Calculated properties

A (10-10) slab of LaIrSn intermetallic in P-62m, No. 189 (6.4 Å thick film) was studied in SG4, where its calculated E_g equals 0.00 eV. Within DFT-HSE06, a (11-20) slab of Al3 B1 N2 P2 in P3m1, No. 156 (8.2 Å thick film) is found to have a calculated E_g of 1.97 eV. Within DFT-HSE06, a (11-20) slab of Al3 As5 B2 in R3m, No. 160 (7.5 Å thick film) is found to have a calculated E_g of 1.42 eV. A (10-10) slab of zirconium molybdenum boride (Zr2MoB6) in P6/mmm, No. 191 (4.6 Å thick film) was studied in DFT-HSE06, where its calculated E_g equals 0.00 eV. Within DFT-r2SCAN, a (100) slab of Nb5Pd2 intermetallic in I4/mmm, No. 139 (8.2 Å thick film) is found to have a calculated E_g of 0.00 eV. Within DFT (LDA), a two-dimensional (2D) nanosheet of Mg1 O6 Si2 Sn1 in R3, No. 146 (2-layer) is found to have a calculated E_g of 2.85 eV. Within DFT-PBEsol, the (100) surface of RhAsP in P21 (16.2 Å film) (remark: doubtful: the gap is so narrow that the bands may be crossed or inverted) is found to have a calculated E_g of 0.14 eV. Within HSEsol, the (010) surface of TlCuTiTe3 in P21/m (3.9 Å film) is found to have a calculated E_g of 1.73 eV. A (110) film of TaNiGa (about 12 Å thick, with Al for the outermost Ga) was studied in DFT-HSE06, where its calculated E_g equals 0.00 eV. Within DFT-HSE06, a (100) slab of titanium silicide (Ti5Si) in Cmmm, No. 65 (7.8 Å thick film) is found to have a calculated E_g of 0.00 eV. A (10-10) slab of LaPdCd intermetallic in P-62m, No. 189 (19.8 Å thick film) was studied in vdW-DF-cx, where its calculated E_g equals 0.00 eV. A (010) slab of FeN2 (iron pernitride) in Pnnm, No. 58 (4.6 Å thick film) was studied in TM, where its calculated E_g equals 0.00 eV.